compound  space group  method  result
Ba2MgMo4O10(SeO3)4  P1  r2SCAN+U  μ0M 0.047 T
Rb2U3PuO12  R-3m  DFT (r2SCAN)  μ0M 0.13 T
Ca3MnNi8  R3m, no. 160  DFT (r2SCAN)  μ0M 0.48 T; spin polarization at EF -50 %
Sr3Mn2RuO9  P-3m1  r2SCAN+U  μ0M 0.27 T; spin polarization at EF 100 %
Cu3Rh2Y  P6/mmm, no. 191  DFT (r2SCAN)  μ0M 0.098 T; spin polarization at EF -42 %
Fe4NiIr  P21/m  DFT (r2SCAN)  μ0M 2.06 T; spin polarization at EF -64 %
K3Cu2CrCl9  P-3m1  r2SCAN+U  μ0M 0.14 T; spin polarization at EF -100 %
Fe3Ti  Fm-3m, no. 225  DFT (r2SCAN)  μ0M 1.27 T; spin polarization at EF -50 %
Pd3Pt3Rh2  Pmmm, no. 47  DFT (r2SCAN)  μ0M 0.43 T; spin polarization at EF -26 %
F12K6Rh  P-1, no. 2  DFT (r2SCAN)  μ0M 0.099 T
CrO24P6Sb2V3  P1, no. 1  r2SCAN+U  μ0M 0.025 T
Ca2Mg2Y3  Cmmm, no. 65  DFT (r2SCAN)  μ0M 0.017 T; spin polarization at EF 10 %
Mg3Cr2O8  C2221  r2SCAN+U  μ0M 0.16 T
YbIr2Si2  I4/mmm  DFT (r2SCAN)  μ0M 0.036 T; spin polarization at EF -50 %
F6LiPdSr  C2, no. 5  DFT (r2SCAN)  μ0M 0.092 T
TiCrRhAl  F-43m  DFT (r2SCAN)  μ0M 0.42 T; spin polarization at EF -95 %